Pd1 Sn4 (space group Ccce), compare: mixture
functional: LDA against the same mixture
energy in LDA above the mixture of its competing phases: -24 meV per atom

As1 Pd1 Rh1 (space group Pnma), compare: mixture
functional: LDA against the same mixture
energy in LDA above the mixture of its competing phases: -38 meV per atom